DFT results

Compound & Space group & System & Theory & d$_{NN}$(Sb), bulk, q = +1 [Å] & Lowdin charge of Sb, bulk defect in charge state +1 [e] & Local magnetic moment of Sb in the bulk host, charge state +1 (Hirshfeld partitioning) [Bohr magnetons] \\
\hline
AlSb & F-43m & Sb on Al's site at the Al core of the 90° Shockley partial, Burgers vector 1/6⟨112⟩, line along ⟨110⟩, glide plane (111), core structure: glide set, with the double-period reconstruction, one defect per 17.5 Å of line & DFT (r2SCAN) & 2.91 & 0.20 & 0.05 \\